DFT results

fluorinated m-HfO2(-111), F areal density 18.3 × 10¹⁴ cm⁻², reaction Hf* + 4 F* + 4 Hacac(g) → Hf vacancy + Hf(acac)4(g) + 4 HF(g) at a top Hf atom (originally bonded to 6 F; already out on the surface, 6.3 Å from its lattice site), 1.31 nm² supercell with the surface rebuilt
functional: ωB97M-V//r2SCAN+rVV10
remark: r2SCAN+rVV10 missed its lab check on which materials etch; the surface has many rebuilt forms, and lower ones may exist; the surface is metastable, as it has a lower form
overall ΔE per removed atom: 2.15 eV